| Compound | Case | Theory | Remark | eff. coordination no., cation layer 7 from the higher-vacuum-level side | eff. coordination no., cation layer 8 from the higher-vacuum-level side | eff. coordination no., cation layer 9 from the higher-vacuum-level side | eff. coordination no., cation layer 10 from the higher-vacuum-level side | eff. coordination no., cation layer 11 from the higher-vacuum-level side | eff. coordination no., cation layer 12 from the higher-vacuum-level side |
|---|---|---|---|---|---|---|---|---|---|
| freestanding Hf$_{0.5}$Zr$_{0.5}$O$_{2}$ membrane with (010) faces and 12 cation layers, derived from the monoclinic P21/c polymorph | Hf and Zr in alternate planes, bare | r2SCAN+rVV10 | not checked against measurements | 6.7 | 6.7 | 6.8 | 6.6 | 6.5 | 5.3 |